Calculated properties

GAM predicts that the (10-10) surface of FeCo3Ni8 [P-31m] (3.7 Å film) (remark: doubtful: it includes the strain energy of another functional's geometry) has a surface energy σ of 2.5 J/m².
r²SCAN+rVV10 gives the (010) surface of Y2PdAuAl4 [Amm2] (6.5 Å film) a surface energy σ of 1.7 J/m².
DFT-PBEsol gives a (100)-oriented surface of SiTi2 [I4/mcm, tetragonal] (d_slab = 15.2 Å) a surface energy σ of 2.9 J/m².
DFT-r2SCAN predicts that a (010)-oriented surface of GeSc3Te2 [C2/c, monoclinic] (d_slab = 18.1 Å) has a surface energy σ of 1.4 J/m².
DFT-HSE06 gives a (110)-oriented surface of MnTiW2 [F-43m, cubic] (d_slab = 4.3 Å) (remark: doubtful: it includes the strain energy of another functional's geometry) a surface energy σ of 3.0 J/m².
PET-MAD-S 1.6 (machine-learned potential) gives the (11-20) surface of Ir7Rh2 [P-31m] (4.7 Å film) a surface energy σ of 2.9 J/m².
r²SCAN+rVV10 predicts that a (101)-oriented surface of B2CoCr2 [P4/mbm, tetragonal] (d_slab = 9.1 Å) (remark: doubtful: it includes the strain energy of another functional's geometry) has a surface energy σ of 3.7 J/m².
DFT-r2SCAN gives the (110) surface of Sc5CoNi4 [P4/mmm] (4.4 Å film) (remark: doubtful: it includes the strain energy of another functional's geometry) a surface energy σ of 1.4 J/m².
DFT-HSE06 predicts that a (101)-oriented surface of AsNb4Ni [P4/mcc, tetragonal] (d_slab = 7.8 Å) (remark: doubtful: it includes the strain energy of another functional's geometry) has a surface energy σ of 2.2 J/m².
PET-OMAD-S (machine-learned potential) predicts that a (100)-oriented surface of Ge3NiY [Cmmm, orthorhombic] (d_slab = 6.1 Å) has a surface energy σ of 1.3 J/m².
DFT-r2SCAN gives a (101)-oriented surface of IrSc5Zn4 [P4/mmm, tetragonal] (d_slab = 12.8 Å) a surface energy σ of 1.7 J/m².
HISS gives a (100)-oriented surface of HN2P [P212121, orthorhombic] (d_slab = 7.0 Å) (remark: doubtful: it includes the strain energy of another functional's geometry) a surface energy σ of 2.4 J/m².
PET-MAD-S 1.6 (machine-learned potential) predicts that a (110)-oriented surface of Mo2NbV [Fm-3m, cubic] (d_slab = 4.4 Å) has a surface energy σ of 2.6 J/m².
DFT-PBEsol predicts that a (100)-oriented surface of IrPdSnZn [I-4m2, tetragonal] (d_slab = 6.2 Å) has a surface energy σ of 1.4 J/m².
DFT-PBEsol predicts that a (010)-oriented surface of CdPb5Se6 [C2/m, monoclinic] (d_slab = 12.8 Å) has a surface energy σ of 0.4 J/m².
MACE-MPA-0 (machine-learned potential) gives a (010)-oriented surface of GeN4Si2 [P21/m, monoclinic] (d_slab = 4.4 Å) a surface energy σ of 2.3 J/m².
DFT-PBEsol gives a (100)-oriented surface of CdCsLiTe2 [I-4m2, tetragonal] (d_slab = 11.5 Å) a surface energy σ of 0.4 J/m².
SevenNet-0 (machine-learned potential) predicts that a (100)-oriented surface of Ir5Pt [Cmmm, orthorhombic] (d_slab = 5.8 Å) has a surface energy σ of 2.8 J/m².
LAK gives a (100)-oriented surface of Cd2MgSSe2 [Imm2, orthorhombic] (d_slab = 12.6 Å) (remark: doubtful: it includes the strain energy of another functional's geometry) a surface energy σ of 0.5 J/m².
DFT-HSE06 gives the (110) surface of Pd3Te [I-4] (14.4 Å film) (remark: doubtful: it includes the strain energy of another functional's geometry) a surface energy σ of 0.6 J/m².
vdW-DF3-opt2 predicts that the (010) surface of LaSeO3F [P21/m] (14.7 Å film) (remark: doubtful: it includes the strain energy of another functional's geometry) has a surface energy σ of 0.4 J/m².
optB86b-vdW gives a (11-20)-oriented surface of CNbTa [P3m1, trigonal] (d_slab = 4.7 Å) (remark: doubtful: it includes the strain energy of another functional's geometry) a surface energy σ of 3.5 J/m².
HISS predicts that a (110)-oriented surface of AgPdSr2 [Fm-3m, cubic] (d_slab = 5.3 Å) (remark: doubtful: it includes the strain energy of another functional's geometry) has a surface energy σ of 0.4 J/m².
PET-OMat-S (machine-learned potential) predicts that the (110) surface of HoAuPb [F-43m] (4.8 Å film) has a surface energy σ of 0.9 J/m².